With DFT (r2SCAN), we obtain for a pair made of an As atom occupying a Si lattice site and a C atom occupying an O lattice site in α-quartz silicon(IV) oxide (remark: As_Si–C_O(-3) has rearranged away from the named sites; the host may rearrange around As_Si–C_O(-3); As_Si–C_O(-3) may not be converged; As_Si–C_O can rearrange into a lower defect) a metastable (2-/3-) defect level above the top of the valence band of 5.58 eV.

Calculations on LaZn4 (101) (space group Cmcm, no. 63) (Zn-terminated, with LaZn2 beneath) with DFT (r2SCAN) yield a vacuum work function of 3.74 eV.

With DFT (r2SCAN), we obtain for one fluorine and one oxygen atom with their lattice sites swapped in rhombohedral yttrium oxide fluoride (charge: 0) an energy required to interchange two atoms on nearby lattice sites of 0.55 eV.

With DFT (r2SCAN), we obtain for CoMn3 (001) (space group Immm, no. 71) (terminated by 2 Mn, with MnCo beneath and, on the other side, MnCo-terminated, with 2 Mn beneath) a mean E_surf of 2.03 J m⁻² and a directionally averaged mean tensile surface stress f of 0.6 N/m.